Computed values

According to ωB97X-D3(BJ), gaseous Ni(dmae)2⁻ (doublet, anion of: bis(2-dimethylaminoethoxo)nickel) has a Hirshfeld charge on the Ni atom of 0.01 e, a Hirshfeld charge on each 2-dimethylaminoethoxo ligand of -0.51 e, a Hirshfeld spin population on the Ni atom of 0.91 and a Hirshfeld spin population on each 2-dimethylaminoethoxo ligand of 0.05.